DFT results

crystal  symmetry  case  theory  remark  result  lab value
hexagonal boron arsenide (BAs)  P6_3/mmc, #194  -  rev-vdW-DF2  -  formation energy 0.42 eV/atom  -
calcite-type GaBO3  R-3c  neutral Ga vacancy, 40-atom cell, from the pure elements  DFT-PBE  doubtful: it includes the strain energy of another functional's geometry  formation energy 9.75 eV  -
trigonal Te  P3121  (10-11) surface, 5.3 Å film  DFT-HSE06  -  work function 5.41 eV  Te (A8, P3121): work function 4.73 eV (thermionic)
orthorhombic Li2Mg (100) surface  Cmcm, #63  4.9 Å film  DFT-PBEsol  -  work function 2.77 eV  -
fluorite-type CoSi2  Fm-3m  Ag substituting for Co, 1 in 8  DFT-PBEsol  -  density of states within about 0.4 eV of the Fermi level 0.300 states/eV per atom  -
Cd3ZnSe3S  Pm  -  DFT (LDA)  -  formation energy -0.60 eV/atom  -
cubic ordered Si0.875Ge0.125  P-43m, #215  -  PBE0  -  calculated band gap 1.67 eV  -
monoclinic InGa5Se4S2  Cm, #8  two-dimensional structure, 1 layer  PBE+D3(BJ)  -  electron effective mass 0.18 m_e  -
monoclinic WMoSe3Te  P2/m, #10  two-dimensional structure, 1 layer  GLLB-SC  -  calculated smallest direct gap 2.090 eV  -
monoclinic scandium tantalate (ScTaO4)  C2/c, #15  (010) facet, 10.8 Å film  DFT-PBE  -  electron affinity 2.88 eV  -
tetragonal MnFe (110) surface  P4/mmm, #123  3.4 Å film  DFT-PBEsol  doubtful  mean distance to the nearest neighbour 2.232 Å; distance between the film's outermost nuclei 1.495 Å; shortest distance between two atoms 2.214 Å  -
rhombohedral YZrCl2  R3m, #160  two-dimensional structure, 1 layer  PBE+D3(BJ)  -  mean distance to the nearest neighbour 2.692 Å; height between the outermost atoms 6.102 Å; lattice constant a 3.535 Å  -